Ba8Sr6Ir (space group R-3) | PET-OMAD-S (machine-learned potential) | Hill shear modulus: 6.69 GPa | modulus of elasticity (Hill average): 16.26 GPa | elastic constant C11: 20.65 GPa | elastic constant C12: 5.08 GPa | elastic constant C13: 2.68 GPa | elastic constant C33: 23.76 GPa
Co4P4Te3Se (space group #7) | SevenNet-0 (machine-learned potential) | Hill shear modulus: 34.38 GPa | modulus of elasticity (Hill average): 92.86 GPa | max. Γ phonon freq. (computed cell): 336.0 cm⁻¹ | formation energy referenced to the Pbca phases of CoPSe and CoPTe: 9.558 meV per atom | VRH Poisson's ratio: 0.350 | longitudinal sound velocity vl (polycrystalline): 4.616 km/s
SnGe4S4Te (space group R3m) | PET-OMAD-S (machine-learned potential) | Hill shear modulus: 22.59 GPa | modulus of elasticity (Hill average): 57.82 GPa | elastic constant C11: 92.00 GPa | elastic constant C12: 25.00 GPa | elastic constant C13: 34.83 GPa | elastic constant C33: 43.44 GPa
Ta3W3Al2 intermetallic (space group #155) | PET-OMAD-S (machine-learned potential) | Hill shear modulus: 92.13 GPa | modulus of elasticity (Hill average): 240.4 GPa | elastic constant C11: 322.5 GPa | elastic constant C12: 140.0 GPa | elastic constant C13: 154.4 GPa | elastic constant C33: 305.1 GPa
Ag8Al3 intermetallic (space group #12) | EAM (force field) | Hill shear modulus: 30.22 GPa | modulus of elasticity (Hill average): 82.28 GPa | VRH Poisson's ratio: 0.361 | longitudinal sound velocity vl (polycrystalline): 4.056 km/s | aggregate shear-wave velocity VS: 1.890 km/s | Debye temperature (elastic): 247.2 K
K3RbAuBr2Cl (space group #6) | PET-OMAD-S (machine-learned potential) | Hill shear modulus: 7.54 GPa | modulus of elasticity (Hill average): 19.29 GPa | max. Γ phonon freq. (computed cell): 137.1 cm⁻¹ | formation energy referenced to the P2/m phases of Rb4AuBr2Cl and K4AuBr2Cl: 1.403 meV per atom | VRH Poisson's ratio: 0.280 | longitudinal sound velocity vl (polycrystalline): 2.661 km/s
Pd3NiSb8 (space group R-3) | SevenNet-0 (machine-learned potential) | Hill shear modulus: 11.53 GPa | modulus of elasticity (Hill average): 33.14 GPa | elastic constant C11: 104.3 GPa | elastic constant C12: 81.12 GPa | elastic constant C13: 78.77 GPa | elastic constant C33: 101.9 GPa
Sc5Pt4Sn intermetallic (space group #123) | PET-OMat-S (machine-learned potential) | Hill shear modulus: 34.99 GPa | modulus of elasticity (Hill average): 94.60 GPa | elastic constant C11: 149.2 GPa | elastic constant C12: 90.98 GPa | elastic constant C13: 84.74 GPa | elastic constant C33: 139.5 GPa
zirconium tin silicide (Zr3SnSi) (space group #65) | MACE-MPA-0 (machine-learned potential) | Hill shear modulus: 70.28 GPa | modulus of elasticity (Hill average): 174.0 GPa | max. Γ phonon freq. (computed cell): 303.9 cm⁻¹ | VRH Poisson's ratio: 0.238 | longitudinal sound velocity vl (polycrystalline): 5.522 km/s | aggregate shear-wave velocity VS: 3.237 km/s
potassium manganese hydride (K2MnH6) (space group #225) | PET-OMat-S (machine-learned potential) | Hill shear modulus: 7.48 GPa | modulus of elasticity (Hill average): 19.26 GPa | elastic constant C11: 25.13 GPa | elastic constant C12: 10.09 GPa | elastic constant C44: 7.46 GPa | VRH Poisson's ratio: 0.287
Ru3Ir2Ni (space group P3m1) | SevenNet-l3i5 (machine-learned potential) | Hill shear modulus: 80.81 GPa | modulus of elasticity (Hill average): 220.5 GPa | elastic constant C11: 405.6 GPa | elastic constant C12: 234.3 GPa | elastic constant C13: 195.0 GPa | elastic constant C33: 381.3 GPa
Ti2Rh8Zn3InGa2 (space group #139) | PET-MAD-S 1.6 (machine-learned potential) | Hill shear modulus: 72.03 GPa | modulus of elasticity (Hill average): 189.7 GPa | max. Γ phonon freq. (computed cell): 292.5 cm⁻¹ | formation energy referenced to the P4/mmm phases of TiRh4Zn2Ga and TiRh4In2Ga: 7.740 meV per atom | VRH Poisson's ratio: 0.317 | longitudinal sound velocity vl (polycrystalline): 5.165 km/s